Formula  Symmetry  System  Theory  Remark  Result
CaAuBi  Cmc21  -  r2SCAN meta-GGA  -  electronic density of states near the Fermi level (within about 0.4 eV) 0.177 states/eV per atom
AlGeP  P3m1  -  GGA-PBEsol  -  conduction-band effective mass 0.34 m_e
AgAl6  R-3m  neutral Ag-on-Al antisite (site 1 of 3), 28-atom cell  r2SCAN meta-GGA  -  electronic density of states near the Fermi level (within about 0.4 eV) 0.330 states/eV per atom
Sr$_2$NH  R$\bar{3}$m  neutral copper interstitial defect, 28-atom cell  r2SCAN meta-GGA  doubtful  calculated largest E$_g$ near the Fermi energy 0.711 eV